Compound	Space group	Case	Method	Remark	Heat of formation [eV atom⁻¹]
AsN2Nb4Sb	No. 7	-	PET-OMat-S (machine-learned potential)	-	-0.5
PbCdSe2	R3m	-	PET-OMat-S (machine-learned potential)	-	-0.5
VPtSSe3	P3m1	-	PBEsol	doubtful: it includes the strain energy of another functional's geometry	-0.5
MgCdHgSe3	P3m1	-	r2SCAN	-	-0.8
CsZnF3 (cesium zinc trifluoride)	No. 221	-	PBEsol	-	-2.5
PbSb2Te4	No. 119	-	PBE	-	-0.1
InScN2	P3m1	P3m1 order with 12% unlike pairs	LDA	-	-1.1
CMg2Na2Te	No. 25	-	PET-OMAD-S (machine-learned potential)	-	0.1
BaO6PbSn2	No. 25	-	MS2	doubtful: it includes the strain energy of another functional's geometry	-2.0
Zr2Si3C3Sn2	R3m	-	MACE-MPA-0 (machine-learned potential)	-	0.4
As2Li2Ni	No. 63	-	PET-OMat-S (machine-learned potential)	-	-0.5
Se2TaTe2Ti	No. 187	-	rVV10	-	-0.6